Compound	Symmetry	System	Theory	Remark	Result
SiGe:B (F-43m, N_B = 8.7×10²⁰ cm⁻³, 3.7% of Si sites)	-	ordered alloy, neutral dopants in a periodic supercell, undoped r2SCAN lattice parameters, without SOC	HSE06 on r2SCAN geometries	not checked against measurements	shift of the valence band edge on doping (aligned at the host's cores) 0.116 eV; spectral weight kept by the valence band edge 99 %; share of the valence band edge on B 2.0 %; shift of the conduction band edge on doping (aligned at the host's cores) 0.066 eV; spectral weight kept by the conduction band edge 99 %; share of the conduction band edge on B 0.8 %
TiN	Fm-3m, cubic	(3 3 2) slab, unreconstructed vicinal with (111) terraces ending in N, minimum-energy edge termination in PBEsol with chemical potentials halfway between their limits, least coordinated site 3-coordinate N, 0.67 N missing per repeat compared with bulk and terraces	LDA on rescaled PBEsol geometries	not checked against measurements	surface energy (chemical potentials midway between the pure elements' limits) 3.85 J/m²
ScAg2In	Fm-3m	-	r2SCAN + Boltzmann transport with electron-phonon scattering	this method missed its lab check on Hall coefficients for a constant mean free path	ordinary weak-field Hall coefficient at 295 K (negative if electron-like) 0.648 ×10⁻¹⁰ m³/C; phonon-limited Hall mobility at 295 K 3.3 cm²/(V s)
a-InGaZnO₄	-	O atom (bonded to 1 Ga and 2 Zn; 3.38 Å from the defect) at an O vacancy (charge 0; the missing O was bonded to 2 In, 1 Ga and 1 Zn; nearest metals In at 1.9 Å, Zn at 2.0 Å, Ga at 2.0 Å, In at 2.1 Å and Zn at 3.3 Å)	HSE06 on r2SCAN geometries	such values missed their lab check; a learned potential made the glass	quadrupole coupling C_Q of ¹⁷O 4.94 MHz